Simulation summary

Within vdW-DF2, Y2AlInO6 (Cm) is found to have an enthalpy of mixing ΔH_mix from the P63cm end members YInO₃ and YAlO₃ of -4.306 meV per atom.